Task: estimate the HSE06 hybrid DFT result for Na4MgWO6 (P-1).
Answer: computed smallest direct gap 5.01 eV and computed band-gap energy (incl. SOC) 4.87 eV

Task: estimate the the RPA on the bulk modulus (on r²SCAN's orbitals) result for Ag2ZnIn (Cmcm).
Answer: bulk modulus K calculated within the RPA 87 GPa

Q: What does r2SCAN meta-GGA give for CuMnFeO4(113) surface (P4_122) (remark: may be polar)?
A: The surface energy is 1.2 J/m².

Q: What does r2SCAN meta-GGA give for Sc2In3Ti6S16 (R3m)?
A: The E_f is -1.5 eV/atom.

Q: What does r²SCAN+U give for CoMnO2(BO3) (P21/c)?
A: The E_f is -1.8 eV/atom.

Q: What does r2SCAN meta-GGA give for Ta3Pt4C (Pm)?
A: The theoretical density is 18.56 g/cm³, the ΔE vs. competing phases is 73 meV per atom, the crystal binding energy relative to isolated atoms is 7.49 eV/atom and the DOS at EF is 0.36 per eV per atom.

Task: estimate the r2SCAN meta-GGA result for MnAl4C4 (P6_3/mmc).
Answer: E_f 0.0 eV/atom

Q: What does HSE06 hybrid DFT give for Sr3IrO5 (C2/c)?
A: The computed Eg is 1.4 eV.

Task: estimate the r2SCAN meta-GGA result for half-Heusler FeTiTe.
Answer: computed Eg 1.3 eV

Q: What does r²SCAN+U give for Li3Mn(CO3)3 (Ama2)?
A: The E_f is -1.9 eV/atom.

Q: What does r2SCAN meta-GGA give for TiGeO4 (I4_1/a)?
A: The theoretical density is 5.39 g/cm³, the ΔE vs. competing phases is 115 meV per atom and the crystal binding energy relative to isolated atoms is 5.78 eV/atom.

Q: What does r2SCAN meta-GGA give for Tb2FeGa8 (P4/mmm) (remark: 4f moments left out)?
A: The total magnetic moment per atom is 0.0 μB/atom.